First-principles data

r2SCAN gives AlInN5Sc3 (space group Cm) a mean distance from the In site to its 6 nearest neighbours of 2.294 Å.
PBE gives InN5Sc4 (space group C2/m) a mean distance from the In site to its 6 nearest neighbours of 2.338 Å.
PBE+D3(BJ) gives AuCl4In (space group C2/m) a mean distance from the In site to its 6 nearest neighbours of 2.560 Å.
PBE predicts that face-centered tetragonal In (remark: doubtful) has a mean distance from the In site to its 6 nearest neighbours of 3.295 Å.